rhombohedral Ta2Ni3Ir [R-3m] by HSE06 → calculated band gap 0.0 eV